formula  system  method  remark  defect formation energy in charge state -1 [eV]
near-interface Ge vacancy in HfO2/Ge(001)  3.2 Å into the Ge from interface 1, the upper (001) face of Ge against HfO2, at a site bonded to 4 Ge, Fermi level at the VBM of Ge, against Ge  HISS  one site in one model; includes a wider rearrangement of the stack; not converged with the cell's size; not checked against measurements  2.52